r2SCAN meta-GGA gives divanadium hydride (I4_1/amd, tetragonal) a reflectivity (450 nm) of 56 %, a reflectivity (550 nm) of 55 %, a reflectivity (633 nm) of 55 % and a reflectivity (650 nm) of 55 %.
r2SCAN meta-GGA predicts that Hf2ZrRhAu2Al3 (Amm2, orthorhombic) has a real permittivity ε′ at 633 nm of 1.1 and an Im(ε) at 633 nm of 20.
r2SCAN meta-GGA predicts that Mg4Pt5Cu (P4/mmm, tetragonal) has a volume per atom of 15.0 A^3/atom.
r2SCAN meta-GGA predicts that Bi2AuO5 (P4/ncc, tetragonal) has a worst-axis resistivity scaling figure of merit ρ0 × λ of 171 ×10⁻¹⁶ Ω m².
r2SCAN meta-GGA gives Na3LiPb3O8 (R-3m, rhombohedral) a volume per atom of 13.4 A^3/atom.
r2SCAN+rVV10 gives LaIn3Bi2 (C2/c) a heat of formation of -0.37 eV atom⁻¹.
r2SCAN meta-GGA predicts that Mg2Ag3Ga (P2/m) has a density of states at the Fermi level of 0.26 per eV per atom.
r2SCAN+rVV10 gives Sc2SbTe (R-3m) a real permittivity ε′ at 633 nm of 6.8 and an Im(ε) at 633 nm of 8.4.
r2SCAN+rVV10 gives Cs5K3I8 (R-3m, rhombohedral) a volume per atom of 51.3 A^3/atom.
r2SCAN+rVV10 predicts that trichlorotriamminerhodium(III) (P2_1/m, monoclinic) has a heat of formation of -0.67 eV atom⁻¹.
r2SCAN+rVV10 predicts that RbNa2BiCl6 (R3, rhombohedral) has an effective mass of conduction electrons within the a–b plane of 1.2 m_e and a me* along c of 2.0 m_e.
r2SCAN meta-GGA gives Fe3NiB2 (Fmm2, orthorhombic) a bare plasma frequency ωpl of 4.08 eV, a Fermi velocity vF (rms) of 4.02 ×10⁵ m/s, a figure of merit ρ0λ of 14.1 ×10⁻¹⁶ Ω m², a minimum plasma energy ħω_p of 4.02 eV, a largest principal plasma frequency of 4.17 eV and a figure of merit ρλ along the optimal transport axis of 13.1 ×10⁻¹⁶ Ω m².